Calculated properties

| Formula | Symmetry | Case | Method | Remark | Frequency below which phonons carry 50% of the heat [THz] | Phonon MFP at 50% thermal conductivity accumulation [nm] |
|---|---|---|---|---|---|---|
| zinc-blende BP | F-43m | Cu on B's site, charge -2, no free-carrier scattering, 1e20 defects/cm³, 300 K, relaxation-time approximation | r2SCAN + T-matrix and Boltzmann transport | this method missed its lab check on dopants that give free carriers | 3.2 | 470 |
| β-gallia | - | interstitial N, neutral charge state, 1 unpaired electron, defect concentration 1 × 10²⁰ cm⁻³, T = 300 K, RTA | r2SCAN + T-matrix and Boltzmann transport | this method missed its lab check; leaves out scattering by the defect's spin or reorientation | 2.1 | 87 |
| indium(III) arsenide | - | Cr substituting for In, RTA at 300 K, q = +1, S = 2/2, n_def = 1×10²⁰ cm⁻³, without phonon–carrier scattering | HSE06 (partly with r2SCAN force constants) + T-matrix and Boltzmann transport | the same calculation in r2SCAN missed its lab check on dopants that give free carriers; the defect's scattering is probably a little low; leaves out scattering by the defect's spin or reorientation | 0.98 | 420 |
| diamond (carbon) | - | Ni substitutional, +2 charge state, 1 × 10²⁰ defects per cm³, at 300 K within the relaxation time approximation, excluding scattering by free carriers | HSE06 (partly with r2SCAN force constants) + T-matrix and Boltzmann transport | the same calculation in r2SCAN missed its lab check on dopants that give free carriers; from a small supercell, whose images affect the defect strongly | 9.7 | 330 |